Calculated properties

With DFT-LDA, we obtain for MnScAlS2Se2 (P1) (remark: doubtful: the cell and its end members may not have kept one structure) an alloy formation enthalpy from the P1 parent compounds MnSc2S2Se2 and MnAl2S2Se2 of 11.49 meV per atom.